HSE06+SOC run on interface of Ge0.6875Si0.3125 with Ge0.59375Si0.40625 on Ge(001) finished: electron barrier from the first layer into the second = -0.0921 eV, hole barrier from the first layer into the second = 0.0492 eV, calculated first layer's gap = 0.753 eV, calculated second layer's gap = 0.710 eV
HSE06+SOC run on interface of Cd0.8125Hg0.1875Se with zinc telluride on ZnTe(110) finished: electron barrier from the first layer into the second = 1.54 eV, hole barrier from the first layer into the second = -0.584 eV, calculated first layer's gap = 1.03 eV, calculated second layer's gap = 1.99 eV